{"formula": "Mo(110), with half a layer of O in threefold hollows (2×1)", "case": "surface Mo atom (bonded to H, 2 O and 10 Mo; 1.1 Å below the adsorbate-free surface's top heavy atom) beside reacted SiH3(NMe2) (split into C2H8NSi (on Mo and O) and H (on Mo)), coverage 0.89 per nm²", "xc": "r2SCAN on r2SCAN+rVV10 geometries", "remark": "other products may be lower", "Bader charge of Mo (ground state) [e]": 0.63, "Bader charge of Mo (with the core hole, counting its charge) [e]": 0.18}